First-principles data

Calculations on Mg₃(BO₃)(OH)₂F (space group P2₁/m) with r2SCAN+rVV10 yield a formation energy from the elements of -2.63 eV per atom.

Calculations on ErNiGeSi₂ (space group Cmmm) with DFT (r2SCAN) yield a formation energy from the elements of -0.68 eV per atom.

Calculations on Zn3Al2Te6 (space group C2) with r2SCAN+rVV10 yield a formation energy from the elements of -0.54 eV per atom.

Calculations on sodium nitride (space group Pm3̄m) with DFT (r2SCAN) yield a formation energy from the elements of 0.20 eV per atom.

Calculations on Y₃TcO₇ (space group Amm2) with DFT (r2SCAN) yield a formation energy from the elements of -3.19 eV per atom.

With DFT (r2SCAN), we obtain for Mg4ZnO5 (space group C2/m) a formation energy from the elements of -2.69 eV per atom.

With DFT (r2SCAN), we obtain for Ti3P-type La₃Ge a formation energy from the elements of -0.57 eV per atom.

With DFT (r2SCAN), we obtain for LaThCo₄ (space group R3m) a formation energy from the elements of 0.02 eV per atom.

Calculations on Sr₃Cu₄Ge₄ (space group Immm) with DFT (r2SCAN) yield a formation energy from the elements of -0.33 eV per atom.

Calculations on Y3ScO6 (space group R-3) with DFT (r2SCAN) yield a formation energy from the elements of -3.87 eV per atom.

Calculations on VRuBe4 (space group F-43m) with DFT (r2SCAN) yield a formation energy from the elements of -0.47 eV per atom.

With DFT (r2SCAN), we obtain for strontium hydride (space group Fm3̄m) a formation energy from the elements of -0.64 eV per atom. Experiment gives SrH2 (Pnma) a formation enthalpy of -180.5 kJ/mol, or -0.6236 eV/atom (298 K).

With DFT (r2SCAN), we obtain for Ba₂SrO₃ (space group Immm) a formation energy from the elements of -2.82 eV per atom.

With r2SCAN+rVV10, we obtain for InAl₄Sb₅ (space group Imm2) a formation energy from the elements of -0.23 eV per atom.

With DFT (r2SCAN), we obtain for ZrFe₃ (space group P6₃/mmc) a formation energy from the elements of -0.13 eV per atom.

With DFT (r2SCAN), we obtain for ErHf₂Sn (space group Cmcm) a formation energy from the elements of -0.25 eV per atom.